Simulation summary

With r2SCAN meta-GGA, we obtain for alpha-moly disilicide(001) surface [I4/mmm] (top layer Si, then Mo) a change in distance of the outermost Si atoms from the slab midplane on relaxation of -0.10 Å.
Calculations on ZrPd5(010) surface [Cmmm] (top layer 2 Pd, then ZrPd) with r2SCAN meta-GGA yield a change in distance of the outermost Pd atoms from the slab midplane on relaxation of -0.04 Å.